We ran MACE-MPA-0 (machine-learned potential) on the Si_P defect (site 2 of 4) in InGa3P3As (space group No. 8) (site fraction 1/12) and found that its substitution energy is 1.17 eV.

When the Ta_Nb defect in Cr3Si-type Nb3Al (site fraction 1/24) is calculated with r2SCAN, the substitution energy is 0.06 eV.

When the Cd_Ga defect (site 1 of 2) in In3Ga2Al3As8 (space group No. 8) (site fraction 1/6) is calculated with PBEsol, the substitution energy is 0.91 eV.

When the Al_Ga defect (4-fold site) in ScIr2Ga7 (space group No. 69) (site fraction 1/21) is calculated with SevenNet-l3i5 (machine-learned potential), the substitution energy is -0.27 eV.

We ran r2SCAN on the Si_Co defect in Ta2Co (space group No. 140) (site fraction 1/8) and found that its substitution energy is -1.24 eV.

When Zn substituting for Al in CaAl2Se4 (space group Cccm) (1 in 12) is calculated with SevenNet-0 (machine-learned potential), the substitution energy is 1.35 eV.

We ran r2SCAN on Lu substituting for Y in AlB2-type YB2 (space group P6/mmm) (1 in 8) and found that its substitution energy is -0.27 eV.

When Ag substituting for Ru in CrRuIr6 (space group P4/mmm) (1 in 4) is calculated with r2SCAN-L (remark: doubtful: it includes the strain energy of another functional's geometry), the substitution energy is 1.16 eV.

When the P_C defect (next to 6 Ta) in Ta4VC5 (space group No. 139) (site fraction 1/25) is calculated with PBEsol (remark: doubtful: the cells may differ in a second way, such as a distortion that only some of them made, so their differences needn't come from the stated change), the substitution energy is 2.18 eV.

When the I_Br defect (1-fold site) in Rb2TeBr6 (space group No. 87) (site fraction 1/24) is calculated with LAK (remark: doubtful: it includes the strain energy of another functional's geometry), the substitution energy is 0.47 eV.

When Sn substituting for In in InAl3P4 (space group P-4m2) (1 in 4) is calculated with LAK (remark: doubtful: it includes the strain energy of another functional's geometry), the substitution energy is 1.99 eV.

We ran vdW-DF3-opt2 on the Te_As defect (next to 1 Ga and 3 In) in In6GaAs3Sb4 (space group No. 1) (site fraction 1/6) (remark: doubtful: it includes the strain energy of another functional's geometry) and found that its substitution energy is -0.03 eV.

When the In_Al defect in γ-TiAl (site fraction 1/16) is calculated with r2SCAN, the substitution energy is 0.50 eV.

When the Al_In defect (site 1 of 2) in In2SnS5 (space group No. 1) (site fraction 1/8) is calculated with LDA (remark: doubtful: it includes the strain energy of another functional's geometry), the substitution energy is -1.34 eV.

We ran HSE06 on the Sb_Hg defect in CuHg2GaSe4 (space group No. 121) (site fraction 1/8) (remark: doubtful: it includes the strain energy of another functional's geometry) and found that its substitution energy is 2.15 eV.

We ran HSE06+D3(BJ) on Bi substituting for Pt in Zr2PtS6 (space group P-3m1) (1 in 4) (remark: doubtful: it includes the strain energy of another functional's geometry) and found that its substitution energy is 1.57 eV.

When the Sn_Nb defect in CsNbCl6 (space group No. 166) (site fraction 1/4) is calculated with mBEEF, the substitution energy is 4.16 eV.

We ran r2SCAN+rVV10 on the In_Mo defect (next to 1 S, 2 Se and 3 Te) in Mo3S2SeTe3 (space group No. 8) (site fraction 1/15) and found that its substitution energy is 3.53 eV.

When V substituting for Cr in CrN2 (space group P63/mmc) (1 in 18) is calculated with MACE-MPA-0 (machine-learned potential), the substitution energy is -1.70 eV.

When the Si_Sb defect (4-fold site) in Sr2Ag4BiSb3 (space group No. 21) (site fraction 1/9) is calculated with PET-MAD-S 1.6 (machine-learned potential), the substitution energy is 0.68 eV.

We ran r2SCAN+rVV10 on the Ge_Al defect in MoRu3Al2 (space group No. 123) (site fraction 1/8) and found that its substitution energy is 0.77 eV.

We ran HSE06 on the La_Sc defect in ScAlO3 perovskite (space group No. 62) (site fraction 1/8) (remark: doubtful: it includes the strain energy of another functional's geometry) and found that its substitution energy is 1.32 eV.

When the Re_Os defect in Y4OsBr4 (space group No. 15) (site fraction 1/4) is calculated with vdW-DF2 (remark: doubtful: it includes the strain energy of another functional's geometry), the substitution energy is 0.73 eV.

When the Zn_Ga defect (4-fold site) in Y2Ir4NiGa3 (space group No. 21) (site fraction 1/9) is calculated with PBEsol, the substitution energy is 0.74 eV.

When the I_Se defect (site 5 of 5) in ZrPt3Se5Te3 (space group No. 156) (site fraction 1/15) is calculated with r2SCAN (remark: doubtful: it includes the strain energy of another functional's geometry), the substitution energy is 0.48 eV.

We ran SG4 on the In_Ti defect in Ti4O5 (space group No. 87) (site fraction 1/16) (remark: doubtful: it includes the strain energy of another functional's geometry) and found that its substitution energy is 5.30 eV.

We ran LDA on the Ge_In defect (site 1 of 2) in CsInBr3 (space group No. 148) (site fraction 1/6) (remark: doubtful: it includes the strain energy of another functional's geometry) and found that its substitution energy is 0.66 eV.

We ran PBEsol+D3(BJ) on the Au_Zn defect in ZnGa2SSe3 (space group No. 1) (site fraction 1/5) (remark: doubtful: it includes the strain energy of another functional's geometry) and found that its substitution energy is 2.50 eV.

When the Ga_Al defect (4-fold site) in Sr2Pt4CuAl3 (space group No. 115) (site fraction 1/12) is calculated with PBEsol, the substitution energy is 0.20 eV.

We ran LDA on the Zr_Hf defect in Hf4Mn (space group No. 87) (site fraction 1/20) (remark: doubtful: it includes the strain energy of another functional's geometry) and found that its substitution energy is 0.03 eV.

We ran HSE06 on the Ru_Rh defect (4-fold site) in La2Rh3PtP4 (space group No. 21) (site fraction 1/9) (remark: doubtful: it includes the strain energy of another functional's geometry) and found that its substitution energy is 0.13 eV.

We ran PET-OMAD-S (machine-learned potential) on the Ti_Nb defect in PdNb2S6 (space group No. 12) (site fraction 1/6) (remark: doubtful: it includes the strain energy of another functional's geometry) and found that its substitution energy is -0.20 eV.